{"formula": "Hf3TaAu8", "sg": "#71", "xc": "SevenNet-0 (machine-learned potential)", "volume [Å³/atom]": 18.5}
{"formula": "CoAg", "sg": "R-3m", "case": "spins ferromagnetic", "xc": "DFT (PBEsol)", "net moment [μB/atom]": 0.85}